First-principles data

[transition-state theory with Eckart tunneling on ωB97M-V//ωB97X-D3(BJ)] vapor-phase conversion of Ru(CO)4 into RuH(OH)(CO)4 via H2O oxidative addition (remark: this method missed its lab check on rates; may be far slower at low pressure): log10 of the fraction of collisions leading to reaction at 100 °C (high-pressure limit) = -14.2, log10 of the fraction of collisions leading to reaction at 200 °C (high-pressure limit) = -12.2, log10 of the fraction of collisions leading to reaction at 300 °C (high-pressure limit) = -10.8, log10 of the fraction of collisions leading to reaction at 400 °C (high-pressure limit) = -9.8
[transition-state theory on ωB97M-V//r²SCAN+rVV10] hydroxylated m-ZrO2(-111) with 4.5 bridging OH/nm², reaction Hf(NEtMe)4 → Hf(NEtMe)3* + NEtMe* (with further changes of bonds; Hf(NEtMe)4 = tetrakis(ethylmethylamido)hafnium), cell footprint 1.33 nm², gas pressure set to 10 Pa (remark: r2SCAN+rVV10 missed its lab check on sticking probabilities; a higher saddle may lie on the way; an upper limit; no saddle was found): base-10 logarithm of the reactive sticking coefficient, 250 °C = 0.0
[transition-state theory on optB88-vdW//r²SCAN+rVV10] bare NiSi(010) slab cut from the Pnma cell with b as its shortest edge, reaction MoCl5 → MoCl4* + Cl* at a full inhibitor layer of aniline (bound by aniline → C6H6N* + H*; 2.7 per nm²), less one molecule per cell,, cell footprint 1.13 nm², gas pressure set to 10 Pa (remark: not checked against measurements; an upper limit; the slab has a lower form; with estimated vibrations): base-10 logarithm of the reactive sticking coefficient, 400 °C = 0.0
[transition-state theory on rev-vdW-DF2//r²SCAN+rVV10] a-Si3N4 surface bearing 4.3 NH2 groups and 4.3 NH groups per nm², reaction N-H* + MoCl5 → N-MoCl4* + HCl, cell footprint 1.16 nm², gas pressure set to 10 Pa (remark: this method missed its lab check on sticking probabilities; its edge-sharing tetrahedra may be unusually reactive; one patch of a glass that a learned potential made; the slab has a lower form): base-10 logarithm of the reactive sticking coefficient, 250 °C = 0.0
[transition-state theory on optB88-vdW//r²SCAN+rVV10] bare (100) face of TiN, reaction Ru(EtCp)2 → C14H17Ru* + H* (by C-H scission, on the surface's metal atoms; Ru(EtCp)2 = bis(ethylcyclopentadienyl)ruthenium) at a full inhibitor layer of ethanol (bound by EtOH → C2H5O* + ½ H2; 6.7 per nm²), cell footprint 1.78 nm², gas pressure set to 10 Pa (remark: not checked against measurements; no saddle was found; the products lie above the transition state; with estimated vibrations): base-10 logarithm of the reactive sticking coefficient, 250 °C = -21.5
[transition-state theory on HSE06-D3(BJ)//r²SCAN+rVV10] native oxide of molybdenum, modeled as amorphous MoO3 with 4.1 OH per nm², reaction O-H* + Ru(dmpd)2 → O-Ru(dmpd)* + Hdmpd (Ru(dmpd)2 = bis(2,4-dimethylpentadienyl)ruthenium), cell footprint 1.46 nm², gas pressure set to 10 Pa (remark: r2SCAN+rVV10 missed its lab check on sticking probabilities; an upper limit; from a constrained structure, not a true saddle; one patch of a glass that a learned potential made; with estimated vibrations): base-10 logarithm of the reactive sticking coefficient, 250 °C = -13.2
[transition-state theory with Eckart tunneling on ωB97M-V//ωB97X-D3(BJ) (ωB97X-V for some structures)] the gas-phase reaction MoOF4 + HOSiH2OSiH2OH → Mo(OSiH2OSiH2OH)(OH)F4, second reactant: a molecular model of a pair of neighbouring silanols; surface modeled: silica (remark: not checked against measurements; a proton relay through the neighboring OH wasn't searched, and can be far lower): log10 of the fraction of collisions leading to reaction at 100 °C (high-pressure limit) = -17.6, log10 of the fraction of collisions leading to reaction at 200 °C (high-pressure limit) = -15.3, log10 of the fraction of collisions leading to reaction at 300 °C (high-pressure limit) = -13.7, log10 of the fraction of collisions leading to reaction at 400 °C (high-pressure limit) = -12.6
[transition-state theory on optB88-vdW//r²SCAN+rVV10] bare Mo(110), reaction MoO2Cl2 → MoO2Cl* + Cl* at a full inhibitor layer of butyl(dimethylamino)dimethylsilane (bound by SiMe2(nBu)(NMe2) → SiC8H20N* + ½ H2; 2.0 per nm²), less one molecule per cell,, 1.54 nm² cell, gas at 10 Pa (remark: not checked against measurements; an upper limit; with estimated vibrations): base-10 logarithm of the reactive sticking coefficient, 400 °C = 0.0
[transition-state theory with Eckart tunneling on ωB97M-V//ωB97X-D3(BJ) (ωB97X-V for some structures)] gas-phase silylation reaction WCl5 + SiHCl3 → W(SiCl3)Cl4 + HCl (remark: not checked against measurements; strong spin-orbit coupling is left out): log10 of the fraction of collisions leading to reaction at 100 °C (high-pressure limit) = -24.0, log10 of the fraction of collisions leading to reaction at 200 °C (high-pressure limit) = -20.0, log10 of the fraction of collisions leading to reaction at 300 °C (high-pressure limit) = -17.4, log10 of the fraction of collisions leading to reaction at 400 °C (high-pressure limit) = -15.5
[transition-state theory with Eckart tunneling on ωB97M-V//ωB97X-D3(BJ)] reaction of GeH4 with HI to form GeH3I and H2 in the gas phase (remark: this method missed its lab check on rates): log10 of the fraction of collisions leading to reaction at 100 °C (high-pressure limit) = -25.8, log10 of the fraction of collisions leading to reaction at 200 °C (high-pressure limit) = -20.9, log10 of the fraction of collisions leading to reaction at 300 °C (high-pressure limit) = -17.6, log10 of the fraction of collisions leading to reaction at 400 °C (high-pressure limit) = -15.2
[transition-state theory on optB88-vdW//r²SCAN+rVV10] clean (110) facet of W, reaction Ru(cymene)(chd) → RuC16H20* + H* + H* (in which further bonds part too; Ru(cymene)(chd) = (1,3-cyclohexadiene)(p-cymene)ruthenium), cell footprint 1.13 nm², gas pressure set to 10 Pa (remark: r2SCAN+rVV10 missed its lab check on sticking probabilities; from a constrained structure, not a true saddle; with estimated vibrations): base-10 logarithm of the reactive sticking coefficient, 250 °C = 0.0
[transition-state theory with Eckart tunneling on ωB97M-V//ωB97X-D3(BJ)] gas-phase silylation Ir(MeCp)(chd) + SiH4 → Ir(SiH3)(chd) + MeCpH, MeCpH: 1-methylcyclopentadiene, chd: 1,3-cyclohexadiene (remark: not checked against measurements; in ωB97M-V at 300 °C it's limited by the products' separation, so only an upper bound; part of the path wasn't followed, so the barrier may be higher): log10 of the fraction of collisions leading to reaction at 100 °C (high-pressure limit) = -27.0, log10 of the fraction of collisions leading to reaction at 200 °C (high-pressure limit) = -20.7, log10 of the fraction of collisions leading to reaction at 300 °C (high-pressure limit) = -16.6, log10 of the fraction of collisions leading to reaction at 400 °C (high-pressure limit) = -13.7